Simulation summary

LaPdCu2 [Pmma] by a learned potential, quasi-harmonic to first order, on a structure that the potential relaxed and DFT didn't => MLIP-predicted CLTE at T = 300 K, averaged over the three axes 14.1 ppm/K, average linear CTE (300–1000 K, MLIP) 14.4 ppm/K, average Grüneisen parameter at 300 K from a machine-learning potential 1.81, αV KT (300 K, ML potential) 4.05 MPa/K, αa(300 K) from a machine-learned interatomic potential 17.0 ppm/K, linear thermal expansion coefficient along the b axis at 300 K from a machine-learned potential 7.6 ppm/K
germanium dioxide [P21/c] by a learned potential, quasi-harmonic to first order, on a structure that the potential relaxed and DFT didn't => MLIP-predicted CLTE at T = 300 K, averaged over the three axes 4.6 ppm/K, average linear CTE (300–1000 K, MLIP) 6.2 ppm/K, average Grüneisen parameter at 300 K from a machine-learning potential 1.19, αV KT (300 K, ML potential) 3.61 MPa/K [experiment: GeO2 (amorphous): linear thermal expansion coefficient = 7.7 10⁻⁶/K (300 to 500 K, glass, below Tg), Grüneisen parameter = 0.2 (293 K)]
Y2Rh3AuHg2 [Pmmm] by a learned potential, quasi-harmonic to first order, on a structure that the potential relaxed and DFT didn't => MLIP-predicted CLTE at T = 300 K, averaged over the three axes 11.9 ppm/K, average linear CTE (300–1000 K, MLIP) 12.2 ppm/K, average Grüneisen parameter at 300 K from a machine-learning potential 2.18, αV KT (300 K, ML potential) 4.86 MPa/K, αa(300 K) from a machine-learned interatomic potential 13.5 ppm/K, linear thermal expansion coefficient along the b axis at 300 K from a machine-learned potential 13.9 ppm/K
MgTiO2 [P63/mmc] by a learned potential, quasi-harmonic to first order, on a structure that the potential relaxed and DFT didn't => MLIP-predicted CLTE at T = 300 K, averaged over the three axes 8.0 ppm/K, average linear CTE (300–1000 K, MLIP) 10.1 ppm/K, average Grüneisen parameter at 300 K from a machine-learning potential 1.52, αV KT (300 K, ML potential) 4.88 MPa/K, αa(300 K) from a machine-learned interatomic potential 8.0 ppm/K, linear thermal expansion coefficient along the b axis at 300 K from a machine-learned potential 8.0 ppm/K
Zr4O [Cmce] by a learned potential, quasi-harmonic to first order, on a structure that the potential relaxed and DFT didn't => MLIP-predicted CLTE at T = 300 K, averaged over the three axes 6.9 ppm/K, average linear CTE (300–1000 K, MLIP) 7.4 ppm/K, average Grüneisen parameter at 300 K from a machine-learning potential 1.33, αV KT (300 K, ML potential) 2.63 MPa/K, αa(300 K) from a machine-learned interatomic potential 4.8 ppm/K, linear thermal expansion coefficient along the b axis at 300 K from a machine-learned potential 7.0 ppm/K
Pd3Au5 [P-6m2] by a learned potential, quasi-harmonic to first order, on a structure that the potential relaxed and DFT didn't => MLIP-predicted CLTE at T = 300 K, averaged over the three axes 11.9 ppm/K, average linear CTE (300–1000 K, MLIP) 12.1 ppm/K, average Grüneisen parameter at 300 K from a machine-learning potential 2.58, αV KT (300 K, ML potential) 6.51 MPa/K, αa(300 K) from a machine-learned interatomic potential 13.2 ppm/K, linear thermal expansion coefficient along the b axis at 300 K from a machine-learned potential 13.2 ppm/K